Computed values

Formula  Symmetry  System  Functional  Result
VIn2AlO6  R3, rhombohedral  -  AM05  D(E) averaged from about 0.2 eV below to about 0.2 eV above EF 0.576 states/eV per atom; degree of spin polarisation around EF 99.10 %; largest single-site spin moment (m_max) 1.789 Bohr magnetons
Ni8Ag  I4/mmm, tetragonal  -  MACE-MPA-0 (machine-learned potential)  volume per atom 12 Å³ per atom
NbZrInC  P-3m1, trigonal  -  SevenNet-l3i5 (machine-learned potential)  enthalpy of formation -0.6 eV per atom
Ir2CoNiSi2  P3m1, trigonal  -  r²SCAN-L  D(E) averaged from about 0.4 eV below to about 0.4 eV above EF 0.565 states/eV per atom
HfZr2TiTe8  P2/m, monoclinic  P = 8 GPa  r²SCAN+D3(BJ)  D(E) averaged from about 0.4 eV below to about 0.4 eV above EF 0.318 states/eV per atom
Cr3Zn  Cmmm  -  DFT (PBEsol)  shear sound speed (polycrystalline) 3.300 km s⁻¹; ΘD (elastic) 485.7 K
ZrTiO4  Pmmm  +1.2% uniaxial strain along [010]  rigid-ion Morse (force field)  elastic strain energy 2.293 meV per atom; σ (uniaxial, tension positive) 5.127 GPa
Ti3HfNb2GeSi2  Amm2  -  mTASK  D(E) averaged from about 0.2 eV below to about 0.2 eV above EF 0.300 states/eV per atom